Compound & Space group & Case & Theory & Remark & Result \\
\hline
pristine p(2×2)-reconstructed Ge(100) with buckled dimers & - & C atom (in C9H24HfN3; bonded to 2 H, N and C; one of 3 alike) of the adsorbed product of the step Hf(NEtMe)4 → Hf(NEtMe)3* + NEtMe*, θ = 0.78 nm⁻² & r2SCAN ΔSCF on r2SCAN+rVV10 geometries & not checked against measurements; the product may have lower forms & C 1s XPS peak shift in binding energy, referenced to C with bonds to 2 H, N and C in Hf(NEtMe)4 vapour -0.02 eV; initial-state part of the C 1s shift (relative to C bonded to 2 H, N and C in gaseous Hf(NEtMe)4) 1.64 eV; final-state (screening) part of the C 1s shift (relative to C bonded to 2 H, N and C in gaseous Hf(NEtMe)4) -1.66 eV \\
gaseous SeCl(OMe) & - & name: chloro(methoxo)selenium & ωB97M-V//ωB97X-D3(BJ) & - & change in cation energy upon geometry optimization from the neutral structure -0.34 eV; energy change on structural relaxation of the anion after vertical electron attachment -1.56 eV \\
a-InGaZnO4 (low density, 5.24 g/cc) & - & In atom (bonded to 5 O; 3.85 Å from the defect) at an O vacancy holding two H (charge +2; as one H on metal and a hydroxyl; the missing O was bonded to 2 In and 2 Zn; nearest metals Zn at 1.9 Å, Zn at 2.0 Å, In at 2.3 Å, In at 2.7 Å and Ga at 3.5 Å) & HSE06 on r2SCAN geometries & such values missed their lab check, which had only other elements; a learned potential made the glass; the sign means little, as η is near 1 & ¹¹⁵In quadrupolar coupling constant C_Q 257 MHz \\
gaseous NbS & - & name: niobium monosulfide & CCSD(T)//ωB97X-D3(BJ) & not checked against measurements; a ground state's spin is unsure & adiabatic electron affinity (AEA) 1.35 eV; anion vertical electron detachment energy (VEDE) 1.35 eV \\
clean ruthenium (0001) surface & - & reaction RuO4 → RuO3* + O* at a full inhibitor layer of hexanethiol (bound by HexSH → C6H13S* + ½ H2; 5.7 per nm²), less one molecule per cell,, 1.57 nm² of surface per supercell & rev-vdW-DF2//r2SCAN+rVV10 & not checked against measurements; an unconfirmed saddle; its electronic state is in doubt & transition-state energy referenced to the reactants at infinite separation -3.58 eV; activation barrier relative to the adsorbed state 0.04 eV; transition-state destabilization by the inhibitor (positive if raised), inhibited minus uninhibited surface at their respective best sites 0.96 eV \\
B in place of one Mo atom in the top plane of the Mo(110) surface & - & - & r2SCAN+rVV10 on rescaled rev-vdW-DF2 geometries & the same calculation in rev-vdW-DF2 missed its lab check on pure metals & B-on-Mo defect formation energy E_f (chemical potentials: gas-phase BH3 − 3/2 H2 for B, elemental solid for Mo) -0.43 eV; ΔE_seg (this site minus the equivalent site at 4.4 Å depth) -1.47 eV \\
InCu4Ca & F-43m & (110) single crystal, transport along [1-10], fully diffuse surface scattering (p = 0) & r2SCAN + a Boltzmann size-effect model & not checked against measurements; its bulk resistivity comes from a calculation that missed its lab check & ρ(295 K) of a square wire, w = h = 5 nm 37.2 micro-ohm cm; ρ(295 K) of a square wire, w = h = 10 nm 25.6 micro-ohm cm; ρ(295 K) of a square wire, w = h = 20 nm 19.8 micro-ohm cm \\
pristine (010) facet of Pnma NiSi (smallest lattice constant b) & - & C atom (in CH3S; bonded to 3 H and S) of reacted MeSH (split into CH3S (on Si) and H (on Si)), θ = 0.89 nm⁻² & r2SCAN ΔSCF on r2SCAN+rVV10 geometries & its lab check passed, but had no case like this; the thin slab distorts; the surface is metastable, as it has a lower form; other products may be lower & C 1s BE (vs. EF, one-point calibration to experiment) 284.94 eV \\
hexafluorobutadiene adsorbed on TiN(111), with a full layer of NH in the places of the next N & - & intact molecule, surface coverage 1.08 nm^-2 & rev-vdW-DF2 & not checked against measurements; an idealized termination & Ead (negative values indicate attraction to the surface) -0.34 eV \\
rhombohedral aluminium fluoride & - & point defect Ni_i, atoms exchanged with reservoirs of the pure elements & rev-vdW-DF2 with HSE06 band edges & a lower state may be missing; not checked against measurements & E_form (EF at midgap) 3.60 eV; favored charge state for the Fermi level at the gap center 1 e \\
Mo substituting for Cu at the (101)[010] symmetric tilt grain boundary in θ-CuAl2 & - & 4.34 solute atoms per nm² & r2SCAN + Landauer transport & this method missed its lab check on pure metals' clean boundaries; a lower structure of the clean boundary exists; the solute changed the boundary's structure; may not be converged & change in specific resistance relative to the clean grain boundary 2.02 fΩ m²; RA 2.68 fΩ m²; mean probability of electron backscattering at the interface 72.4 %; Landauer G/A 0.2697 ×10¹⁵ S/m² \\
a-InGaZnO (In:Ga:Zn = 1:2:1) & - & O atom (bonded to 2 In and 1 Ga at 1.83 to 2.14 Å), defect-free, melt-quenched sample 4 & LAK on r2SCAN geometries & such values missed their lab check; a learned potential made the glass & NQCC C_Q for ¹⁷O 5.79 MHz \\
a-InGaZnO (In:Ga:Zn = 1:3:6) & - & Zn atom (bonded to 4 O; 3.31 Å from the defect) at an O vacancy holding one H (charge +1; as H on metal; the missing O was bonded to 2 Ga and 2 Zn; nearest metals Ga at 1.9 Å, Zn at 2.1 Å, Zn at 2.5 Å, Ga at 3.0 Å and Zn at 3.1 Å) & LAK on r2SCAN geometries & such values missed their lab check; a learned potential made the glass & C_Q (e²qQ/h) of ⁶⁷Zn 25.6 MHz \\
free-standing (110) slab of monoclinic (P21/c) HfO2 with 16 cation layers & - & bare surfaces & r2SCAN on r2SCAN+rVV10 geometries & not checked against measurements & γ_surf (mean of both faces) 1.7 J/m²; energy above the bulk monoclinic (P21/c) polymorph 245.8 meV per cation; absolute vacuum-level difference between the two surfaces 0.00 eV \\
4H-silicon carbide & - & N_C–P_Si center, 4H polytype, charge 0, on the C site with 4 Si at 1.88 to 1.90 Å and the Si site with 4 C at 1.88 to 1.89 Å, atom: C with 1 P at 1.81 Å and 3 Si at 1.88 to 1.91 Å, 1.8 Å from the defect & PBEsol ΔSCF on r2SCAN geometries & such values missed their lab check & C 1s core-level shift relative to the same site in the perfect crystal 0.54 eV; C 1s XPS chemical shift vs. the mean of all carbon sites in the defect-free crystal 0.52 eV \\
gas-phase dissociation ZnMe(hmds) → Zn(hmds) + CH3 & - & hmds: bis(trimethylsilyl)amido & PBE0-D3(BJ)//ωB97X-D3(BJ) & not checked against measurements & D_0 3.18 eV \\
SiFCH3 adsorbate on the silicon-terminated (111) face of TiSi2 in the C54 structure & - & - & optB88-vdW//rev-vdW-DF2 & the same calculation in rev-vdW-DF2 missed its lab check & formation energy relative to CH4(g), SiH4(g), HF(g) and H2(g) -1.40 eV \\
cyclo[CCCH2CHCCCHCH] adsorbed on Al/Ir-terminated IrAl(110) & - & - & rev-vdW-DF2 & this method missed its lab check & formation energy referenced to gas-phase CH4 and H2 9.43 eV \\
amorphous SiO2 with 4.1×10¹⁴ OH/cm² & - & methylsilane adsorbed, 1.45 nm² supercell, gas pressure 10 Pa & transition-state theory on r2SCAN+rVV10 & not checked against measurements; one patch of a glass that a learned potential made; the slab has a lower form & base-10 logarithm of the equilibrium fractional coverage of the intact adsorbate at 250 °C, without reactions -6.9 \\
cyclo[C(CH2CH3)(SiCl)CHCHCHCH] adsorbed on the Ni-terminated (100) surface of δ-Ni2Si (lattice axes b < a < c) & - & - & rev-vdW-DF2 & - & net charge of the adsorbed species by Bader analysis 0.03 e; adsorption-induced work function change at a coverage of one adsorbate per 1.05 nm² -0.56 eV; highest harmonic vibrational frequency of the adsorbate 3099 1/cm \\
CoSi2 & Fm-3m & free-standing 0.71 nm thick (100) film, 5 atomic layers, both faces Si-terminated & r2SCAN meta-GGA & not checked against measurements & excess energy with respect to bulk at 0 K with diamond-cubic silicon as the reference for surplus atoms 0.436 eV per atom; surface energy per nominal area at 0 K (excess atoms referenced to diamond-cubic Si) 1.98 J/m² \\
titanium trialuminide & I4/mmm & C bound to the Al vacancy, energetically most favorable Al site & r2SCAN meta-GGA & not checked against measurements & log₁₀ cv for 50% C trapping at 100 °C (cv in vacancies per host atom) -8.3; log₁₀ cv for 50% C trapping at 400 °C (cv in vacancies per host atom) -5.0; log₁₀ cv for 50% C trapping at 800 °C (cv in vacancies per host atom) -3.5 \\
amorphous Ga-Zn-O with Ga:Zn = 1:2 & - & Zn atom (bonded to 4 O; 3.28 Å from the defect) at interstitial H (charge +1; as a hydroxyl; nearest metals Ga at 2.4 Å, Zn at 2.5 Å, Zn at 2.6 Å, Ga at 2.8 Å and Zn at 3.1 Å) & r2SCAN meta-GGA & such values missed their lab check; a learned potential made the glass & C_Q (e²qQ/h) of ⁶⁷Zn 28.4 MHz; asymmetry parameter of the nuclear quadrupole interaction 0.41 \\
tetragonal germania & - & vacancy-assisted diffusion of substitutional Si on Ge sites, path: the lowest for long-range travel along one line, charge -4 & r2SCAN meta-GGA & not checked against measurements & activation barrier for hopping 2.79 eV \\
atomic H adsorbed on Si(100)-(2×1), with one H on each dimer atom & - & θ = 0.85 nm⁻² & ωB97M-V//r2SCAN+rVV10 & not checked against measurements; a bond of the surface opens & Ead (negative values indicate attraction to the surface) -1.25 eV; adsorption energy relative to ½ H2 1.10 eV \\
a-Al2O3 with OH coverage of 7.2 nm⁻² & - & O atom (bonded to H and C, and to Al of the surface) of intact adsorbed EtOH, θ = 0.90 nm⁻² & r2SCAN ΔSCF on r2SCAN+rVV10 geometries & not checked against measurements; one small patch, and a learned potential made the glass; the surface is metastable, as it has a lower form & core-level O 1s binding-energy shift (relative to O bonded to H and C in gaseous EtOH) 0.95 eV; initial-state part of the O 1s shift (relative to O bonded to H and C in gaseous EtOH) 2.24 eV; final-state (screening) part of the O 1s shift (relative to O bonded to H and C in gaseous EtOH) -1.29 eV \\
hydroxylated monoclinic ZrO2(-111), with 4.5 bridging OH per nm² & - & C atom (in C2H3O2; bonded to 2 O and C) of reacted acetic acid (split into C2H3O2 (on Zr) and H (on O)), coverage 0.75 per nm² & r2SCAN on r2SCAN+rVV10 geometries & other products may be lower; less sure, as electrons probably drifted into a level that the hole pulls down & C Bader charge (core-hole state, incl. hole charge) 0.47 e; increase in the adsorbate's Bader electron population with the core hole (an overestimate of the charge transfer) 0.24 \\
Ruddlesden-Popper Ca3Zr2O7 & - & (001) film at -2% biaxial strain, space group Cmc21 & HSE06 on r2SCAN+rVV10 geometries & not checked against measurements & calculated bandgap energy 5.8 eV \\
gas-phase reaction Sb(vinyl)3 → SbH(vinyl)2 + C2H2 & - & - & transition-state theory on ωB97M-V//PBE0-D3(BJ) & not checked against measurements & log10 of the high-pressure-limit unimolecular rate constant k∞ in s⁻¹ at 200 °C -21.4; log10 of the high-pressure-limit unimolecular rate constant k∞ in s⁻¹ at 300 °C -15.2; log10 of the high-pressure-limit unimolecular rate constant k∞ in s⁻¹ at 400 °C -10.8 \\
(Mg, O)-codoped rock-salt Al0.67Sc0.33N with 4.17% of the cations replaced by Mg and 4.17% of the anions by O & - & zero pressure, one Al30Sc16Mg2N46O2 SQS & DFT-LDA & the same calculation in r2SCAN+rVV10 missed its lab check & energy relative to the wurtzite phase -0.8 meV per formula unit \\
a regular O atom near the interface of amorphous HfO2 on amorphous InGa3Zn2O8 & - & 2.6 Å into the amorphous InGa3Zn2O8 from interface 2, total charge +1, reaction: O-H → H on another O, sought towards the channel's middle & HSE06 hybrid DFT & one path at one site in one model; not checked against measurements & barrier for the forward reaction 0.55 eV; Ea,rev 0.11 eV; reaction energy ΔEr (EFS − EIS) 0.44 eV \\
free-standing (110) film of 10 cation layers cut from zinc blende (F-43m) AlN & - & indexed with a = 4.4 Å, b = 4.4 Å, c = 4.4 Å, (2×2) slab, each surface with 5 adsorbed H2O per 54 Å² & r2SCAN+rVV10 & not checked against measurements; sensitive to the arrangement of H; the k-mesh can miss a band edge & ionization energy averaged over both surfaces 5.95 eV; EA (average of both surfaces) 2.45 eV; calculated bandgap energy (counting any surface states) 3.5 eV \\